Calculated properties

barium zirconate (BaZrO3) (I4/mcm, no. 140), Ga-for-Zr substitution, 1 in 6 by DFT-HSE06 (remark: doubtful) => net spin magnetic moment per cell 1 Bohr magnetons
L12 PtNi3 (Pm-3m), (311) surface, 6.5 Å film by DFT-HSE06 => electronic DOS in a window of about ±0.2 eV centered on the Fermi energy 0.237 states/eV per atom, spin polarization P close to the Fermi level 0.09 %, highest spin moment of any atom 1.247 Bohr magnetons
InGa4As4Sb (Imm2), (100) surface, 8.3 Å film by DFT-r2SCAN => conduction band minimum below the vacuum level 3.95 eV
Sr2Zn2HgAl (P-6m2) by DFT-PBEsol => cell volume per atom 25.6 Å³/atom
Ge5Si3C6 (P1, no. 1), neutral Si-on-C antisite (site 4 of 6), 28-atom cell by GFN1-xTB (tight binding) => electronic DOS in a window of about ±0.4 eV centered on the Fermi energy 0.083 states/eV per atom
WCu4Al3 (P4/mmm), (110) surface, 9.7 Å film by DFT-PBEsol (remark: doubtful) => electronic DOS in a window of about ±0.2 eV centered on the Fermi energy 0.361 states/eV per atom
niobium arsenide (NbAs) (I41md, no. 109), In-for-Nb substitution, 1 in 18 by DFT-HSE06 (remark: doubtful) => substitution energy E_sub 3.88 eV
In4AlN5 (I-4m2, no. 119), (100) slab, 3.4 Å film by MACE-MPA-0 (machine-learned potential) (remark: doubtful: the cells may differ in a second way, such as a distortion that only some of them made, so their differences needn't come from the stated change) => surface energy σ 0.79 J m-2
D019 WIr3 (P63/mmc, no. 194), (10-10) slab, 9.5 Å film by DFT (LDA) => electronic DOS in a window of about ±0.2 eV centered on the Fermi energy 0.629 states/eV per atom
CaSn2S5 (Pmmn, no. 59) by GW (G₀W₀@r2SCAN) => calculated widest band gap in the vicinity of the Fermi level 2.666 eV, calculated energy separation between the highest filled and lowest empty states 2.666 eV
NbMoCo4 (R-3m, no. 166), neutral Co vacancy (site 1 of 3), 36-atom cell by DFT-PBEsol => electronic DOS in a window of about ±0.4 eV centered on the Fermi energy 1.460 states/eV per atom, spin polarization P close to the Fermi level -3.46 %, highest spin moment of any atom 0.632 Bohr magnetons
PdPtSb2 (P-3m1, no. 164), (10-10) slab, 14.3 Å film by DFT-PBEsol => E_vac − E_F 4.58 eV
Mo3N2 (C2/c, no. 15) by optPBE-vdW => electronic DOS in a window of about ±0.4 eV centered on the Fermi energy 0.597 states/eV per atom
HfZrTa4 (F-43m, no. 216), neutral Hf-on-Ta antisite, 24-atom cell by TPSS => electronic DOS in a window of about ±0.4 eV centered on the Fermi energy 1.808 states/eV per atom
Mg5La2Y (I4/mmm, no. 139), (110) slab, 10.3 Å film by DFT-r2SCAN => mean nearest-neighbour distance 3.183 angstrom, vertical distance between the film's topmost and bottommost nuclei 8.480 angstrom, shortest nearest-neighbor distance 3.107 angstrom
Ti5Se4 (I4/m, no. 87), Ir-for-Ti substitution (12-fold site), 1 in 15 by LAK (remark: doubtful: it includes the strain energy of another functional's geometry) => substitution energy E_sub 0.49 eV
Cs2MnSnTe4 (P-1), Cu substituting for Mn, 1 in 4 by DFT-r2SCAN => substitution energy E_sub 1.74 eV
Ca5MgS6 (C2/m, no. 12) by DFT-r2SCAN => unit cell dimension a 6.885 angstrom, lattice parameter b 11.93 angstrom, unit-cell edge length c 6.882 angstrom, conventional-cell β 109.5 deg
TlI3 (Pnma), (001) surface, 9.6 Å film by DFT-HSE06 => surface energy σ 0.03 J m-2
AgGaClBr3 (P1, no. 1) by DFT-HSE06 => calculated E_gap 4.31 eV
Pt5Pd7 (Cm, no. 8), Ni-for-Pd substitution (site 4 of 7), 1 in 21 by DFT-r2SCAN => substitution energy E_sub -0.28 eV
strontium metavanadate (SrV2O6) (C2/m, no. 12), (110) slab, 13.4 Å film by SCAN+rVV10 (remark: doubtful: the cells may differ in a second way, such as a distortion that only some of them made, so their differences needn't come from the stated change) => ionisation energy 6.93 eV
In4S2Se3Te, sheet by r2SCAN+SOC (remark: doubtful) => conduction band minimum below the vacuum level 5.45 eV
V6RuCo (Pm-3, no. 200), Ir-for-Co substitution, 1 in 4 by DFT-PBEsol => substitution energy E_sub -1.21 eV
Ta4MoSSe9 (Cm, no. 8), Bi-for-Se substitution (site 9 of 9), 1 in 27 by DFT-r2SCAN (remark: doubtful: it includes the strain energy of another functional's geometry) => substitution energy E_sub 2.20 eV
NiAu (P4/nmm) by DFT-PBEsol (remark: doubtful) => MAE per atom (> 0 for easy axis) 0.119 meV/atom
GeRhTe3 (R-3), sheet, 1 layer by r2SCAN+D3(BJ) => calculated E_gap 0.76 eV
Pb2SnS2Te (P-3m1), (10-10) surface, 14.8 Å film by DFT-r2SCAN => ionisation energy 5.14 eV
Sn4Ge4Se7S5 (P1, no. 1) by r2SCAN+rVV10 => hole conductivity effective mass (directional harmonic mean) 0.608 m₀
Mg8Rh2Au (C2/m, no. 12) by MACE-MPA-0 (machine-learned potential) (remark: without LO-TO splitting) => ω_max(Γ) 299 cm^-1
Zn3Al2Sn3N8 (Pm, no. 6) by DFT (LDA) => electronic DOS in a window of about ±0.4 eV centered on the Fermi energy 0.112 states/eV per atom
aluminum selenide (Al2Se3) (Imm2, no. 44), (110) slab, 18.1 Å film by DFT-HSE06 => conduction band minimum below the vacuum level 3.82 eV